Formula, Space group, Theory, Remark, Theoretical band gap [eV], experiment
Nb5S8, #149, DFT-HSE06, -, 0.0, -
MgV4O10, #38, DFT-HSE06, -, 1.9, -
RbPuSnBr6, #149, r2SCAN+U, -, 1.9, -
KNaHfO3, #15, DFT-HSE06, -, 5.2, -
AuZn6Ga, #2, DFT-r2SCAN, -, 0.0, -
KSnO(PO4), Pna21, DFT-HSE06, -, 5.2, -
CdTiO3, #26, DFT-HSE06, -, 4.0, CdTiO3 (phase not stated): band gap = 2.8 eV
RbNaZrBr6, #163, DFT-HSE06, -, 4.2, -
C14H13F2N3O2S, #2, r2SCAN+rVV10, -, 2.1, -
La2TmInO6, #14, DFT-r2SCAN, 4f levels left out, 4.7, -
CaPdAgIn, #216, DFT-r2SCAN, -, 0.0, -
Ag4TeSe, #38, DFT-HSE06, -, 0.0, -